First-principles data

| Compound | Space group | Case | Theory | Remark | Result |
|---|---|---|---|---|---|
| ScZrIrAg | F$\bar{4}$3m | neutral Zr-on-Ag antisite defect (Zr$_\text{Ag}$), supercell of 32 atoms | DFT (r2SCAN) | - | density of states N(E) averaged over approximately E$_{F}$ ± 0.4 eV 0.745 states/eV per atom |
| Ca6MoO8 | I4/mmm | In substituting for Ca, 1 in 12 | PBEsol+U | - | density of states N(E) averaged over approximately E$_{F}$ ± 0.4 eV 0.092 states/eV per atom; spin polarization near the Fermi level 44.53 %; total magnetization of the cell 3.969 Bohr magnetons; max. atomic spin moment m$_{s}$ 2.144 Bohr magnetons |
| Nb5Te4 | I4/m | N substituting for Te, 1 in 12 | DFT-PBEsol | - | density of states N(E) averaged over approximately E$_{F}$ ± 0.4 eV 0.630 states/eV per atom |
| PuNiGa | P31m | - | DFT (r2SCAN) | not the ground state | density of states N(E) averaged over approximately E$_{F}$ ± 0.4 eV 1.190 states/eV per atom; spin polarization near the Fermi level 53.99 %; max. atomic spin moment m$_{s}$ 4.941 Bohr magnetons |
| IrMoO$_{5}$ | Amm2 | Nb incorporated on the Mo sublattice (Nb$_\text{Mo}$), sublattice concentration 1/4 | BLYP | doubtful: the average over energy may be far from the value at the Fermi level itself, and can even change the other way | density of states N(E) averaged over approximately E$_{F}$ ± 0.4 eV 0.276 states/eV per atom |
| Mg5Pd2Cu | Pbam | - | rev-vdW-DF2 | - | density of states N(E) averaged over approximately E$_{F}$ ± 0.4 eV 0.315 states/eV per atom |
| NaBaNb$_{2}$O$_{6}$ | Cmmm | - | DFT-PBEsol | - | density of states N(E) averaged over approximately E$_{F}$ ± 0.4 eV 0.177 states/eV per atom |
| Ca$_{3}$FeN$_{3}$ | P6$_{3}$/m | neutral native Ca interstitial (Ca$_\text{i}$), supercell of 28 atoms | r2SCAN+rVV10 | - | density of states N(E) averaged over approximately E$_{F}$ ± 0.4 eV 0.131 states/eV per atom; total magnetization of the cell 0.001 Bohr magnetons; max. atomic spin moment m$_{s}$ 2.954 Bohr magnetons |